DFT results

## Al2Au [#225], vacancy-assisted iridium migration, on the Al sublattice, in a pair with one Al vacancy
PBEsol on r2SCAN geometries results
remark: not checked against measurements; activation energies built on it missed their lab check
migration barrier (in all three dimensions): 1.88 eV
top of the highest hop in which the guest moves (above the lowest guest-vacancy pair): 1.88 eV

## diffusion of the pair of substitutional S and a vacancy on Si sites in bulk NiSi2
RPBE results
remark: the same calculation in r2SCAN missed its lab check
migration barrier: 1.36 eV

## WC [#187], vacancy-assisted osmium migration, on the C sublattice, in a pair with one C vacancy
optB86b-vdW on r2SCAN geometries results
remark: not checked against measurements; an upper bound; activation energies built on it missed their lab check
migration barrier (within the (001) plane): 3.81 eV
upper bound on the migration barrier (in all three dimensions): 4.99 eV
top of the highest hop in which the guest moves (above the lowest guest-vacancy pair): 3.49 eV

## Ta4N5 [I4/m], Y migration by the interstitial mechanism
RPBE on r2SCAN geometries results
remark: not checked against measurements; a lower path may be missing
migration barrier (along [001]): 4.64 eV
upper bound on the migration barrier (in all three dimensions): 4.80 eV
solution energy at the highest saddle (against bulk Y): 5.00 eV

## diffusion of the pair of substitutional Mn and a vacancy on Al sites along the (112)[1-10] symmetric tilt grain boundary in θ-CuAl2
DFT (PBEsol) results
remark: not checked against measurements; the defect's lowest form includes an antisite, and might come apart; a path might leave an antisite behind; a lower path may exist
migration barrier (along [1-10]): 1.48 eV
migration barrier (along [11-1]): 1.48 eV
migration barrier in the easiest direction minus the bulk's: 0.71 eV
migration barrier in the easiest direction minus the bulk's, plus the segregation energy: -0.94 eV

## TaB2 [#191], vacancy-assisted tin migration, on the Ta sublattice, in a pair with one Ta vacancy
RPBE on r2SCAN geometries results
remark: not checked against measurements; activation energies built on it missed their lab check
migration barrier (within the (001) plane): 4.87 eV
upper bound on the migration barrier (in all three dimensions): 7.42 eV
top of the highest hop in which the guest moves (above the lowest guest-vacancy pair): 1.05 eV

## HfB2 [#191], migration of the tungsten interstitial
optB86b-vdW on r2SCAN geometries results
remark: not checked against measurements; a lower path may be missing
migration barrier (within the (001) plane): 2.32 eV
upper bound on the migration barrier (in all three dimensions): 2.65 eV
migration barrier as a true interstitial, never resting on a host atom's site: 1.89 eV

## Nb2N [#162], vacancy-assisted manganese migration, on the Nb sublattice, in a pair with one Nb vacancy
optB86b-vdW on r2SCAN geometries results
remark: not checked against measurements; activation energies built on it missed their lab check
migration barrier (within the (001) plane): 2.61 eV
upper bound on the migration barrier (in all three dimensions): 3.18 eV
top of the highest hop in which the guest moves (above the lowest guest-vacancy pair): 2.11 eV

## WN [#221], migration of the potassium interstitial
optB86b-vdW on r2SCAN geometries results
remark: not checked against measurements
migration barrier (in all three dimensions): 3.93 eV
solution energy at the highest saddle (against bulk K): 9.53 eV

## diffusion of the interstitial N along the coincidence interface of NiAl(110) with Ru(0001), 8:15 surface unit cells, twist angle 30°, in-plane strain in Ru of -0.2% and -2.2%
DFT (PBEsol) results
remark: the same calculation in r2SCAN missed its lab check; an idealized interface
migration barrier (along [001]): 1.53 eV
migration barrier (along [1-10]): 1.19 eV
migration barrier in the easiest direction minus the bulk's: 0.68 eV
migration barrier in the easiest direction minus the bulk's, plus the segregation energy: -0.45 eV

## Os [#194], vacancy-assisted cadmium migration, on the Os sublattice, in a pair with one Os vacancy
r2SCAN meta-GGA results
remark: not checked against measurements
migration barrier (within the (001) plane): 3.22 eV
upper bound on the migration barrier (in all three dimensions): 3.38 eV
top of the highest hop in which the guest moves (above the lowest guest-vacancy pair): 1.22 eV
solute-vacancy binding energy (positive if they attract): 0.68 eV

## diffusion of the Si self-interstitial along the coincidence interface of C54 TiSi2(001) with N-terminated wurtzite AlN(000-1), 4 surface cells matched to 9, twisted by 0.1°, AlN under 2.5% and 1.9% strain, shortest axis taken as a and longest as c
r2SCAN meta-GGA results
remark: this method missed its lab check; an idealized interface
migration barrier (along [110]): 1.63 eV
migration barrier (in the plane, perpendicular to [110]): 1.63 eV
migration barrier in the easiest direction minus the bulk's: 1.57 eV
migration barrier in the easiest direction minus the bulk's, plus the segregation energy: -1.37 eV

## hexagonal La2O3, migration of the cobalt interstitial, path: the lowest for long-range travel within one plane, charge +1
r2SCAN meta-GGA results
remark: not checked against measurements
migration barrier: 0.97 eV
migration volume (positive if pressure raises the barrier): 14.0 Å³

## IrO2 [P42/mnm], Na migration by the vacancy mechanism, on Ir's site, paired with a vacancy of Ir
r2SCAN meta-GGA results
remark: not checked against measurements; a structure wasn't relaxed in its final electronic state; a saddle isn't fully relaxed; activation energies built on it missed their lab check
migration barrier (along [1-10]): 4.02 eV
upper bound on the migration barrier (within the (1-10) plane): 4.38 eV
upper bound on the migration barrier (in all three dimensions): 4.76 eV
top of the highest hop in which the guest moves (above the lowest guest-vacancy pair): 1.60 eV

## MoP [#187], vacancy-assisted zinc migration, on the P sublattice, in a pair with one P vacancy
optB86b-vdW on r2SCAN geometries results
remark: not checked against measurements; activation energies built on it missed their lab check
migration barrier (within the (001) plane): 1.92 eV
upper bound on the migration barrier (in all three dimensions): 4.51 eV
top of the highest hop in which the guest moves (above the lowest guest-vacancy pair): 1.34 eV

## Al2Pt [#225], vacancy-assisted nickel migration, on the Al sublattice, in a pair with one Al vacancy
RPBE on r2SCAN geometries results
remark: not checked against measurements; activation energies built on it missed their lab check
migration barrier (along [110]): 1.06 eV
upper bound on the migration barrier (in all three dimensions): 1.15 eV
top of the highest hop in which the guest moves (above the lowest guest-vacancy pair): 1.06 eV

## NbSi2 [#180], vacancy-assisted molybdenum migration, on the Nb sublattice, in a pair with one Nb vacancy
PBEsol on r2SCAN geometries results
remark: not checked against measurements; an upper bound; activation energies built on it missed their lab check
migration barrier (along [001]): 5.16 eV
upper bound on the migration barrier (in all three dimensions): 5.24 eV
top of the highest hop in which the guest moves (above the lowest guest-vacancy pair): 5.14 eV

## Ta2C [P-3m1], Y migration by the vacancy mechanism, on Ta's site, paired with a vacancy of Ta
optB86b-vdW on r2SCAN geometries results
remark: not checked against measurements; activation energies built on it missed their lab check
migration barrier (within the (001) plane): 4.03 eV
upper bound on the migration barrier (in all three dimensions): 6.38 eV
top of the highest hop in which the guest moves (above the lowest guest-vacancy pair): 3.06 eV

## V2AlC [P63/mmc], Hf migration by the vacancy mechanism, on Al's site, paired with a vacancy of Al
r2SCAN meta-GGA results
remark: not checked against measurements; activation energies built on it missed their lab check
migration barrier (within the (001) plane): 1.02 eV
top of the highest hop in which the guest moves (above the lowest guest-vacancy pair): 1.02 eV

## the Si adatom on Si-terminated C11b MoSi2(001), ideal cut, lowest-energy termination
DFT (PBEsol) results
remark: the same calculation in r2SCAN missed its lab check on pure metals' adatoms; this ideal face wouldn't be stable in equilibrium
migration barrier: 0.81 eV

## AlRh [#221], vacancy-assisted osmium migration, on the Rh sublattice, in a pair with one Rh vacancy
RPBE on r2SCAN geometries results
remark: not checked against measurements; activation energies built on it missed their lab check
migration barrier (in all three dimensions): 4.23 eV
top of the highest hop in which the guest moves (above the lowest guest-vacancy pair): 4.23 eV

## zircon (ZrSiO4), migration of the beryllium interstitial, path: the lowest for long-range travel along one line, charge +2
r2SCAN meta-GGA results
remark: not checked against measurements
migration barrier: 0.36 eV
migration volume (positive if pressure raises the barrier): 0.7 Å³
slope of the migration barrier with tensile biaxial strain in the (001) plane: -30 meV/%
slope of the migration barrier with tensile strain under uniaxial stress along [100] (minimum over orientations): -18 meV/%
slope of the migration barrier with tensile strain under uniaxial stress along [100] (maximum over orientations): -11 meV/%

## W2C [#162], migration of the osmium interstitial
r2SCAN meta-GGA results
remark: not checked against measurements
migration barrier (within the (001) plane): 0.52 eV
migration barrier (in all three dimensions): 1.57 eV
solution energy at the highest saddle (against bulk Os): 6.62 eV

## AlTiN2 [#141], vacancy-assisted osmium migration, ordered alloy, substitutional on the N site, paired with a N vacancy
optB86b-vdW on r2SCAN geometries results
remark: not checked against measurements; activation energies built on it missed their lab check
migration barrier (in all three dimensions): 3.48 eV
top of the highest hop in which the guest moves (above the lowest guest-vacancy pair): 0.96 eV